Task: estimate the DFT (LDA) result for CaCuO2 [No. 123] (+3.6% (001) biaxial strain).
Answer: lattice strain perpendicular to the (001) planes -1.241 %

Task: estimate the DFT-PBEsol result for Sr2FeO3Cl [No. 129] (ferromagnetic configuration).
Answer: net spin moment 0.62 μB per atom

Q: What does GFN1-xTB (tight binding) give for HfTi3O8 [C2/m] (-1.6% uniaxial strain along [001])?
A: The theoretical minimum direct energy gap is 1.375 eV.

Task: estimate the DFT-PBEsol result for PdNi3Ge2Si2 [Pm] (+3% uniaxial strain along [001]).
Answer: density of states within about 0.2 eV of the Fermi energy 0.322 states/eV per atom, strain energy 3.517 meV/atom and longitudinal stress in uniaxial tension (+) or compression (−) 3.017 GPa